Computed values

| Formula | Space group | Functional | CBM effective mass [mₑ] |
|---|---|---|---|
| K4MgZnSn2 | C2/m | r²SCAN | 0.59 |
| C10H14Cl4CoN4 | C2/c | r2SCAN+rVV10 | 25.00 |
| K2Ag2TiS4 | P42/mcm | r2SCAN+rVV10 | 1.30 |
| Bi(SeO3)Cl | Pnma | r²SCAN | 1.10 |
| Ag3VSe3S | R3m | r2SCAN+rVV10 | 5.20 |
| Ga2AsSe4 | P4/nnc | r2SCAN+rVV10 | 0.43 |
| CaMg2RuH8 | P-3m1 | r²SCAN | 0.69 |
| KBaRhF6 | F-43m | r²SCAN | 2.30 |
| RbNa3(NO3)4 | R32 | r²SCAN | 2.60 |
| LiScPtSi | F-43m | r²SCAN | 1.50 |
| HgZnTe2 | I-42d | r2SCAN+rVV10 | 0.06 |
| C15H16N4O2 | Cc | r2SCAN+rVV10 | 9.80 |
| Tl2BaNbCl8 | P2/m | r2SCAN+rVV10 | 2.40 |
| BaSr3F8 | Pm-3m | r²SCAN | 0.55 |
| Ca6Pb2NF | Fm-3m | r²SCAN | 0.14 |
| K4HBrCl2 | P2/m | r2SCAN+rVV10 | 0.98 |